DFT results

Within HISS, Mn2Ge in P63/mmc (+1.5% shear strain between [0001] and [11-20]) is found to have a DOS near E$_{F}$ (about ±0.2 eV) of 0.458 states/eV per atom, a degree of spin polarisation around E$_{F}$ of -38.98 % and a maximum spin magnetic moment on a single atom of 4.504 Bohr magnetons.